## a free-standing (111) film of 3 cation layers cut from polar orthorhombic (Pca21) HfO2, polar axis c, bare
r2SCAN+rVV10 results
remark: the same calculation in HSE06 missed its lab check; the k-mesh can miss a band edge
ionization energy from the bulk VBM at the positive polar surface: 6.82 eV
ionisation potential from the bulk valence band maximum at the negatively polarised face: 8.01 eV

## the aqueous equilibrium [NbO(C3H2O4)(OH)(H2O)2] ⇌ [NbO(C3H2O4)(OH)2(H2O)]⁻ + H⁺, ligand, in any protonation state: malonate
LC-ωPBE-D3(BJ)/SMD//B3LYP-D4 with no outer waters and a literature proton hydration energy results
remark: the same calculation in ωB97M-V/SMD missed its lab check; the method's mean absolute error on like measurements is 4.1 log units
acid dissociation constant (pKa) at 25 °C: -0.3

## Ta [Im-3m], step along [1-11] on the (110) surface, unreconstructed, one layer high, from the vicinal (5 4 -1) surface with terraces 12.1 Å wide
RPBE on rescaled PBEsol geometries results
remark: such dipoles came out smaller than the few measured ones
step dipole moment per repeat unit (positive when it reduces the work function): 0.362 D

## SiOCH, modeled as methylated amorphous SiO2 with 2.8 Si-CH3 and 1.4 OH per nm², reaction OH* + CF3COOH → O2CCF3* + H2O, 1.45 nm² cell
rev-vdW-DF2//r2SCAN+rVV10 results
remark: r2SCAN+rVV10 missed its lab check on barriers; one patch of a glass that a learned potential made; the slab may have a lower form
activation barrier from the adsorbed state: 1.04 eV
ΔE‡ relative to the separated reactants: 0.28 eV